BaAsF [Cmcm], (001) surface, 10.7 Å film by r²SCAN -> mean nearest-neighbour distance 2.516 angstrom, film thickness t from the outermost nuclear positions 8.582 angstrom, shortest nearest-neighbor distance 2.348 angstrom
Nb₁₂Ga₆BC₅ [P3̄1m] by BEEF-vdW -> enthalpy of formation -0.56 eV per atom
KCdCO3F [P-6c2], neutral Cd vacancy, 42-atom cell by MVS (remark: doubtful) -> net spin magnetic moment per cell 2.008 μB
Ba4Co3NiGa8 [Cm] by r2SCAN+rVV10 (remark: doubtful: it includes the strain energy of another functional's geometry) -> enthalpy of formation -0.32 eV per atom
NbRu₃ [I4/mmm] by HSE -> mean density of states in a window of roughly ±0.2 eV centred on EF 0.767 states/eV per atom, mean Fermi velocity ⟨vF⟩ 6.148 10⁵ m/s
In2Si2Te5S, sheet by GW (G0W0 from r2SCAN) -> calculated E_gap 2.04 eV
Sc5Bi4Se [I4/mmm] by MACE-MPA-0 (machine-learned potential) -> softest optical mode frequency at q = 0 (negative if unstable) 35.43 1/cm
Co₄CuAgSn₈ [C2/m] by GGA-PBEsol -> mean atomic volume 18.6 A^3/atom